Calculated properties

| Formula | Symmetry | Case | Theory | Remark | Result |
|---|---|---|---|---|---|
| initially bare Si0.5Ge0.5(100), with buckled dimers (p(2×2)), after adsorbing 0.8 HF per nm² | - | 1.23 nm² supercell | rev-vdW-DF2//r2SCAN+rVV10 | one random arrangement of the alloy; r2SCAN+rVV10 missed its lab check on level shifts | vacuum level offset between the modified and unmodified surfaces (modified minus unmodified), referenced to the bulk-like region of the slab 0.12 eV |
| gaseous SiBr(OMe)3⁺ | - | doublet, cation of: bromotrimethoxysilane | ωB97X-D3(BJ) | - | zero-point vibrational energy (ZPVE) 3.541 eV |
| PdAl | P213 | (210) surface, outer planes as cut: AlPd/AlPd/Pd/Al at depths of 0.0/1.5/1.7/1.8 Å | r2SCAN+rVV10//rev-vdW-DF2 | not checked against measurements | surface energy σ 2.30 J m⁻² |
| glassy InGaZnO₄ | - | Zn atom (neighbours O at 1.88, 1.95 and 2.01 Å; nearest metal In at 2.99 Å; 1.8 Å from the defect) at an O vacancy (charge +1; the missing O was bonded to 3 In and 1 Zn; nearest metals Zn at 1.8 Å, In at 2.0 Å, In at 2.3 Å, In at 2.5 Å and Ga at 3.6 Å) | LAK on r2SCAN geometries | a learned potential made the glass; this form is never the stable one in HSE06 | integrated s spin density within the atom's PAW sphere 0.034 electrons; atomic p spin population (PAW sphere) 0.038 electrons; l = 2 spin population in the atom's PAW augmentation sphere 0.006 electrons |
| reaction of In(CH₃)₃ with HI to form In(CH₃)₂I and CH₄ in the gas phase | - | - | ωB97X-D3(BJ) | - | new In–I bond length in the first product 2.66 angstrom; MBO of the newly formed In–I bond in product 1 0.98; partial atomic charge (Hirshfeld) on In in product 1 0.56 e; H-C distance (new bond, second product) 1.10 angstrom; Mayer bond order of the second product's new hydrogen–carbon bond 1.00 |
| a single Cl adatom on Ni(111) | - | - | transition-state theory on RPBE | the same calculation in r2SCAN+rVV10 missed its lab check on barriers | single-path hopping rate in the most favorable direction at 25 °C 2e+10 s⁻¹; single-path hopping rate in the most favorable direction at 100 °C 5.4e+10 s⁻¹ |
| dissociation of adsorbed CH into C* and H* on Co(0001) | - | - | harmonic transition-state theory on optB88-vdW//rev-vdW-DF2 | the same calculation in rev-vdW-DF2 missed its lab check on barriers | log10 k_fwd (s⁻¹) at 200 °C 2.7; log10 k_fwd (s⁻¹) at 300 °C 4.5; log10 k_fwd (s⁻¹) at 400 °C 5.9; lg(k_rev/s⁻¹) at 300 °C, site-normalised, unit coverages 7.0 |
| sinoite (Si₂N₂O) | - | carbon atom occupying a nitrogen lattice site neighboring a carbon atom occupying a nitrogen lattice site, charge +1, spin 1/2, about C1 symmetry, nucleus: O with 2 Si at 1.59 to 1.63 Å, 2.77 Å from the atom with the most spin | HSE06 | this charge is never the stable one | PAW-sphere p spin population of the atom 0.018 electrons |
| diamond (C) | - | scandium at a substitutional site | HSE06 | not checked against measurements | most positive stable charge state 1 e; lowest stable net charge -1 e |
| the gas-phase abstraction Si(CH3)3(N(CH3)2) + H → Si(CH3)3(N(CH2)(CH3)) + H2 | - | - | transition-state theory with Eckart tunneling on r2SCAN-D4//ωB97X-D3(BJ) | - | decadic logarithm of the reaction rate constant in cm³ per molecule per second at 100 °C in the high-pressure limit -8.8; decadic logarithm of the reaction rate constant in cm³ per molecule per second at 200 °C in the high-pressure limit -9.0; decadic logarithm of the reaction rate constant in cm³ per molecule per second at 300 °C in the high-pressure limit -9.1; decadic logarithm of the reaction rate constant in cm³ per molecule per second at 400 °C in the high-pressure limit -9.2 |
| Ru(0001) (clean surface) | - | reaction [C2H3O2]* + MoCl5 → Cl* + [C2H3O2]MoCl4* at a full inhibitor layer of acetic acid (bound by AcOH → C2H3O2* + ½ H2; 7.6 per nm²), cell footprint 1.57 nm², gas pressure set to 10 Pa | transition-state theory on r2SCAN+rVV10 | not checked against measurements; each molecule is taken to wait as the bound ion; the adsorbed precursor is ionized, so this holds only at about one per cell; the product can fall back, so it assumes a further step that takes 1 s; with estimated vibrations | common logarithm of the net per-site reaction rate in s⁻¹ at 250 °C, competition from other reactions ignored -14.9; common logarithm of the net per-site reaction rate in s⁻¹ at 400 °C, competition from other reactions ignored -13.3; common logarithm of the net per-site reaction rate in s⁻¹ at 550 °C, competition from other reactions ignored -13.4 |
| gaseous GaH2I | - | name: dihydridoiodogallium | r2SCAN-D4//ωB97X-D3(BJ) | not checked against measurements; probably a little low, as the bonds to iodine come out too short | vertical electron affinity (VEA) 0.54 eV; VDE of the anion 1.94 eV |
| Si | - | thallium at a substitutional site, charge 0, spin 1/2, about C3v symmetry, nucleus: Tl with 4 Si at 2.52 to 2.64 Å, part of the defect, 2.64 Å from the atom with the most spin | r2SCAN on HSE06 geometries | probably depends on the cell's size; the isotropic part lacks core polarization | isotropic ²⁰⁵Tl hyperfine coupling a -936 MHz; axial ²⁰⁵Tl hyperfine coupling b (A∥ = a + 2b) 310 MHz |
| neutral F atom interacting with a neutral Sc atom in vacuum | - | lowest state found, referenced to the free atoms | scalar-relativistic LDA | not checked against measurements | interaction energy at a separation of 0.125 Å 9510.3 eV; interaction energy at a separation of 0.15 Å 6962.8 eV; interaction energy at a separation of 0.2 Å 4033.2 eV; interaction energy at a separation of 0.25 Å 2513.0 eV; interaction energy at a separation of 0.3 Å 1668.5 eV; interaction energy at a separation of 0.35 Å 1171.3 eV |
| gas-phase dissociation isoprene → CH3C(CH2)CCH2 + H | - | parent molecule: 2-methyl-1,3-butadiene | CCSD(T)//ωB97X-D3(BJ) | not checked against measurements | D_0 4.36 eV |
| OH⁻-mediated W–O bond scission in the WO₃ model cluster WO₂(OH)-OWO₂OH in water | - | 2 extra explicit H2O, [etchant] = 1 M, hydrolysis pathway | PBE0-D3(BJ)/SMD//B3LYP-D4 | this method missed its lab check; the metal has fewer neighbors than in many solids, so may react far more easily than its film; the metal may hold too few waters; ωB97M-V's barriers on metals are below measured ones; forms with a further bridge, which can be much lower, were left out | Gibbs energy of activation at 25 °C taken as the largest increase from the reactants or any preceding minimum 23.2 kJ mol⁻¹; log10(k_Eyring/s⁻¹) per bond at 25 °C with 1 mol/L etchant 8.7 |
| gaseous SiMe2F(NHSiMe3)⁺ | - | doublet, cation of: fluorodimethyl(trimethylsilylamino)silane | ωB97X-D3(BJ) | - | Hirshfeld charge on the central silicon 0.54 e; Hirshfeld charge per methyl ligand 0.03 e; net atomic charge of fluorine in the Hirshfeld scheme -0.16 e; Hirshfeld charge on the trimethylsilylamido ligand 0.56 e; Hirshfeld spin population on the central Si atom 0.04; Hirshfeld spin population per CH3 ligand 0.04 |
| electron-attachment-induced fragmentation of vapor-phase NbO(OH)₂ into Nb(OH)₂⁻ and neutral O | - | - | PBE0-D3(BJ)//ωB97X-D3(BJ) | not checked against measurements | 0 K thermochemical threshold energy 6.81 eV |
| gaseous BrF2 | - | name: bromine difluoride | ωB97X-D3(BJ) | - | ω_harm (mode 1 of 3, numbered by increasing wavenumber) 179 cm⁻¹; ω_harm (mode 2 of 3, numbered by increasing wavenumber) 552 cm⁻¹; ω_harm (mode 3 of 3, numbered by increasing wavenumber) 584 cm⁻¹ |
| hydrogen interstitial (H_i) in a-In-Ga-Zn-O with In:Ga:Zn = 1:4:1 | - | 174-atom cell, configuration 5 | HISS | a learned potential made the glass; the activation energy is too high, to judge by measurements; the highest saddle's energy is only estimated | activation energy for long-range migration out of the deepest trap site, charge +1 1.63 eV |
| gas-phase reaction Fe(mmp)3 → Fe(mmp)2 + mmp | - | mmp: 1-methoxy-2-methyl-2-propoxo | PBE0-D3(BJ) | not checked against measurements | bond dissociation enthalpy (BDE) at 298 K 251.0 kJ mol⁻¹; ΔS(298 K, 1 bar) for the reaction 221 J/(mol K) |
| conversion of HCl + Sn(OH)₃(OIn(OH)₂(H₂O)) to In(OH)₃(H₂O) + SnCl(OH)₃ in water | - | non-ionized species at 1 mol·L⁻¹ in pure water, solvent not modeled explicitly | PBE0-D3(BJ)/SMD//B3LYP-D4 | checked against only a few measurements | change in Gibbs energy on reaction at 25 °C -57.7 kJ mol⁻¹ |
| ZnO | P63mc | basal 90° Shockley partial, Burgers vector 1/3⟨1-100⟩, line along ⟨11-20⟩, glide plane (0001), core structure: glide set, unreconstructed, dipole array with cores 15 Å apart | r2SCAN | not checked against measurements | lower bound of the signed atomic volume change (Voronoi, vs. bulk) at the oxygen core -4.8 %; upper limit of the per-atom Voronoi volume change with respect to the perfect crystal, O core 7.9 % |
| ZrHfO₄ | Pc | lanthanum atom occupying a zirconium lattice site, ordered phase of the alloy, minimum-energy defect configuration at each q | r2SCAN | not checked against measurements | algebraically smallest eigenvalue of P_ij, the elastic dipole tensor, in the -1 charge state with E_F at the valence-band edge (positive if the crystal expands) 14.1 eV; P_2 (principal elastic dipole components ordered P_1 ≤ P_2 ≤ P_3, positive = expansive), q = -1, E_F = E_VBM 18.0 eV; maximum principal elastic dipole, charge -1, E_F − E_VBM = 0 (positive for expansion) 23.9 eV |
| P42/nmc tetragonal HfO₂, Al on 12.5% of cation sites, compensating O vacancies on 3.12% of O sites | - | on a (001) polar-phase template at -2% epitaxial strain, in its own energetically favored orientation, one Hf₂₈Al₄O₆₂ quasirandom configuration | HSE06 on r2SCAN+rVV10 geometries | not checked against measurements; the tetragonal cell is distorted, and is tetragonal only on average | calculated bandgap (counting any defect levels) 5.88 eV |
| O vacancy close to the interface between Al₂O₃ and 4H-SiC(0001) | - | 4H-SiC(0001)/a-Al₂O₃, Si face, interface 1, 4.8 Å into a-Al₂O₃, site coordinated by 4 Al | TASK | one site in one model; shallow levels aren't counted; a lower structure may be missing | favored charge state with the Fermi energy at the 4H-SiC VBM 2 e; thermodynamically stable charge state with the Fermi level at the 4H-SiC CBM 0.00 e |
| amorphous SiO₂ surface with OH at an areal density of 4.1 nm⁻² | - | F atom (bonded to Si of the surface) of reacted WF6 (split into F5W (on O) and F (on Si)), adsorption density 0.69 nm⁻² | HSE06 ΔSCF on r2SCAN+rVV10 geometries | its lab check passed, but had no case like this; one small patch, and a learned potential made the glass; the surface is metastable, as it has a lower form; other products may be lower | F 1s core-level binding energy (CLBE, from the surface's pre-adsorption vacuum level, aligned to one measured peak) 692.47 eV |
| 6-cation-layer brookite TiO₂(001) slab in vacuum | - | NH₃ adsorbed on both surfaces at 2 per 50 Å² each, indexed to lattice parameters 9.2, 5.4 and 5.1 Å | PBEsol on r2SCAN+rVV10 geometries | not checked against measurements | surface energy σ (mean of both faces, relative to the crystal and free NH3 at 0 K) 0.39 J m⁻²; total-energy change on adsorption per NH₃ added to the pristine slab (negative if stabilizing) -1.009 eV |
| hydrolytic cleavage of the germanium–silicon bond of the SiGe model compound GeH₂(SiH₃)-SiH₃ facilitated by aqueous NH₃ | - | 3 extra explicit H2O, [etchant] = 1 M, direct route, no adduct | r2SCAN-D4/SMD//B3LYP-D4 | this method missed its lab check; ωB97M-V's barriers for Ge and SiGe are far above those from measured etch rates | Gibbs energy of activation at 25 °C taken as the largest increase from the reactants or any preceding minimum 154.4 kJ mol⁻¹; log10(k_Eyring/s⁻¹) per bond at 25 °C with 1 mol/L etchant -14.3 |
| polar Pca2₁ ZrO₂ containing Ga on 6.25% of cation sites together with compensating O-site vacancies on 1.56% of O sites | - | single-domain (001) epitaxial film at 0% in-plane biaxial strain, single Zr₃₀Ga₂O₆₃ SQS, 1 ∥ long axis, 3 ∥ polarization defined relative to the fluorite phase | r2SCAN+rVV10 | not checked against measurements | elastic stiffness C44 71 GPa; elastic stiffness C55 60 GPa; elastic stiffness C66 98 GPa |
| product complex in the WF₅ + SiCl₃F abstraction channel of the gas-phase WF₆ + SiCl₃ reaction | - | S = 1/2 | PW6B95-D3(BJ)//ωB97X-D3(BJ) | not checked against measurements; strong spin-orbit coupling is left out | ΔH_298 with respect to the isolated reactants -176.1 kJ mol⁻¹ |
| W substituting for Co at the Σ11 (113)[1-10] symmetric tilt grain boundary in fluorite CoSi2 | - | most stable site, one solute atom per 0.94 nm² | r2SCAN | - | nearest Si neighbour distance from the W solute 2.48 angstrom; nearest Co neighbour distance from the W solute 2.77 angstrom; QTAIM charge of the W solute 0.10 e; on-site moment of the W solute by Hirshfeld population analysis 0.00 μB; atomic volume of the W solute (Voronoi) 13.8 Å³ |